formula & symmetry & functional & lattice thermal conductivity along the a axis at 300 K from the Boltzmann transport equation with r2SCAN [W m⁻¹ K⁻¹] & κ_L along b at 300 K (r2SCAN, phonon BTE) [W m⁻¹ K⁻¹] & lattice contribution to the c-axis thermal conductivity at 300 K from Boltzmann transport theory at the r2SCAN level [W m⁻¹ K⁻¹] & phonon mean-free-path at a normalised accumulated thermal conductivity of 0.5 at 300 K (Peierls–Boltzmann equation, r²SCAN) [nm] & isotropic average of the lattice thermal conductivity tensor at 300 K without isotopic disorder (phonon Boltzmann equation, r2SCAN meta-GGA) [W m⁻¹ K⁻¹] & four-phonon scattering rate of heat-carrying phonons normalized to their total rate at 300 K (Boltzmann equation, r2SCAN functional) [%] \\
\hline
Pd3Cs2Se4 & #69 & r2SCAN & 2.25 & 2.05 & 0.31 & 11.6 & 1.58 & 16.2 \\